Q: What does PET-MAD-S 1.6 (machine-learned potential) give for BaInGa₃ in #119 (+1% equibiaxial strain in (001))?
A: The volume per atom is 24.5 Å³/atom.